DFT results

According to HSE06, the point defect Na_Al in aluminum arsenide (AlAs) has a d_min(Na–As), q = +1 of 2.81 Å, an off-center distance of the Na dopant, charge state +1 of 0.84 Å, a d_min(Na–As), q = 0 of 2.70 Å, an off-center distance of the Na dopant, charge state 0 of 0.49 Å, a d_min(Na–As), q = -1 of 2.64 Å and an off-center distance of the Na dopant, charge state -1 of 0.32 Å.